Calculated properties

PBEsol predicts that MgGeO3 in C2/m (+1% biaxial strain in the (001) plane) has a unit-cell parameter a of 12.75 angstrom, a lattice constant b of 3.067 angstrom, a c of 5.770 angstrom, a density ρ of 4.356 g cm⁻³, a mean distance to the closest neighbouring atom of 1.808 angstrom and a d_min(Mg–first shell) of 2.016 angstrom. Experimentally, unstrained MgGeO3 (ilmenite, R-3) has a density of 4.97 g/cm³.
PBEsol gives intermetallic Au4Ag in C2/m, monoclinic (+1.5% uniaxial deformation along [010]) a unit-cell parameter a of 9.518 angstrom, a lattice constant b of 2.930 angstrom, a c of 7.018 angstrom, a density ρ of 17.56 g cm⁻³, a mean distance to the closest neighbouring atom of 2.858 angstrom and a d_min(Au–first shell) of 2.855 angstrom.
PBE+D3(BJ) gives ordered RuCl0.5Br2.5 in Amm2, orthorhombic a unit-cell parameter a of 5.794 angstrom, a lattice constant b of 11.09 angstrom, a c of 6.322 angstrom, a density ρ of 5.209 g cm⁻³ and a mean distance to the closest neighbouring atom of 2.449 angstrom.
PBE predicts that LiGaAsCl in I212121 (at 6 GPa) has a unit-cell parameter a of 5.782 angstrom, a lattice constant b of 5.939 angstrom, a c of 9.267 angstrom, a density ρ of 3.904 g cm⁻³, a mean distance to the closest neighbouring atom of 2.325 angstrom and a d_min(As–first shell) of 2.339 angstrom.